Compound & System & Method & Remark & Result \\
\hline
elementary step CH₃C(N)NC* + * → CH₃CN* + CN* on Ir(111) & - & RPBE//rev-vdW-DF2 & not checked against measurements & reaction energy E_rxn, non-interacting separate adsorbates 0.48 eV \\
*SiCl₃N(CH₃)₂ → *N(CH₃)₂ + *SiCl₃ on the Si-terminated (111) facet of CoSi₂ & - & r²SCAN+rVV10//rev-vdW-DF2 & not checked against measurements & reaction energy E_rxn, non-interacting separate adsorbates -1.00 eV \\
a-TiO₂ slab with 4.1 surface OH per nm² & reaction O-H* + HfCp(OMe)3 → O-Hf(OMe)3* + CpH (HfCp(OMe)3 = (cyclopentadienyl)trimethoxohafnium), 1.46 nm² periodic slab model & ωB97M-V//r²SCAN+rVV10 & not checked against measurements; one patch of a glass that a learned potential made & ΔE_rxn (separated reactants → adsorbed products) -1.77 eV; overall reaction energy, separated reactants to separated products -1.29 eV; ΔE_des (gaseous product) 0.48 eV \\
reaction between surface-bound MoF₆ and one hydrogen adatom that leaves MoF₅ and HF adsorbed on the Si-terminated (101̄1) face of hexagonal MoSi₂ & - & rev-vdW-DF2 & this method puts whole depositions too far uphill; the surface itself rearranges & reaction energy E_rxn, non-interacting separate adsorbates 0.51 eV \\
Cu2O(100) with 5.6 bridging OH per nm² (a model of copper's native oxide) & reaction O-H* + Ru(acac)2(CO)2 → O-Ru(acac)(CO)2* + Hacac (Ru(acac)2(CO)2 = bis(acetylacetonato)dicarbonylruthenium), 1.43 nm² cell & HSE06-D3(BJ)//r²SCAN+rVV10 & not checked against measurements & ΔE_rxn (separated reactants → adsorbed products) -0.81 eV; overall reaction energy, separated reactants to separated products 0.57 eV; ΔE_des (gaseous product) 1.37 eV \\
α-AlF₃(011̄2) carrying one AlF₃ adspecies & ligand transfer F* + BCl3 → Cl* + BFCl2, which hands Cl to the added Al atom (originally bonded to 5 F; already with 2 Cl in place of as many F), in-plane supercell area: 1.92 nm2 & RPBE//r²SCAN+rVV10 & not checked against measurements; a state may be metastable & overall reaction energy for the lowest-energy surface structure found, separated reactants to separated products -0.04 eV \\
reaction Ru(tmm)(CO)* → Ru(tmm)* + CO* on Ru/Si-terminated CsCl-type RuSi(110) & tmm: trimethylenemethane & r²SCAN+rVV10//rev-vdW-DF2 & this method puts whole depositions too far uphill & reaction energy E_rxn, non-interacting separate adsorbates 0.35 eV \\
the reaction CH3C(CH2)NCCH3* → CH3CNC(CH2)CH2* + H* on Al-terminated θ-CuAl2(001) & - & r²SCAN+rVV10//rev-vdW-DF2 & not checked against measurements & reaction energy E_rxn, non-interacting separate adsorbates 0.34 eV \\